* short-circuited CoSi2(001)/Hf0.5Zr0.5O2(001)/CoSi2(001) capacitor with a ferroelectric Pca2_1 film and Si-terminated electrodes, 8 cation planes thick, ordered alloy, fluorite-type CoSi2 strained to fit the film, abrupt single-domain model, polarization counted from cubic fluorite, with 1/2 O added and 1/2 H added for each outermost cation at its top interface, polarized away from the top interface: PBEsol on r2SCAN+rVV10 geometries (remark: not checked against measurements; the electrode is strained by up to 5.1%; an electrode reconstructed; includes any change in the interface's reconstruction) energy of OH addition to the stoichiometric interface with respect to O2 and H2 at 0 K, uncorrected -4.40 eV per OH added
* zero-bias MIM junction of FE HfO2(001) (Pca2_1) with Mo(110) on both sides, 8 cation planes thick, bcc Mo strained to fit the film, abrupt single-domain model, polarization counted from cubic fluorite, with 1/2 O added and 1/2 H added for each outermost cation at its top interface, polarized toward the top interface: RPBE on r2SCAN+rVV10 geometries (remark: not checked against measurements; includes any change in the interface's reconstruction) energy of OH addition to the stoichiometric interface with respect to O2 and H2 at 0 K, uncorrected -3.48 eV per OH added
* zero-bias MIM junction of FE ZrO2(001) (Pca2_1) with W(110) on both sides, 8 cation planes thick, bcc W strained to fit the film, abrupt single-domain model, polarization counted from cubic fluorite, with 1/2 O added and 1/2 H added for each outermost cation at its top interface, polarized toward the top interface: r2SCAN+rVV10 (remark: not checked against measurements; includes any change in the interface's reconstruction) energy of OH addition to the stoichiometric interface with respect to O2 and H2 at 0 K, uncorrected -4.52 eV per OH added